{"compound": "CaSr3SO3", "space_group": "Pm-3m", "method": "rSCAN", "remark": "doubtful: the cell and its end members may not have kept one structure", "mixing energy relative to Sr3CaO4 and Sr3CaS4 in the Pm-3m structure [meV per atom]": 281.2}